Computed values

dissociation of adsorbed CH3OH into adsorbed CH3 and adsorbed OH on Mo(321) bearing 1.8 acetylacetonate ligands per nm², 1.67 nm² cell, acac: acetylacetonate / optB88-vdW//rev-vdW-DF2 (remark: the same calculation in rev-vdW-DF2 missed its lab check on clean surfaces' barriers; the layer has a lower arrangement that the search missed; the program warned about an electronic state; the clean surface's cell may differ in width) / difference in gas-referenced transition-state energy between the covered and clean surfaces (covered − clean): -0.01 eV